{"compound": "HfCp2Me2 adsorbed on Ru(0001), with a full layer of H in fcc hollows", "system": "molecularly adsorbed at 0.99 per nm²", "method": "r²SCAN+rVV10", "shortest non-bonded adsorbate H to surface Ru distance [Å]": 2.90, "largest adsorption-induced change in Hf-C bond length [Å]": 0.032}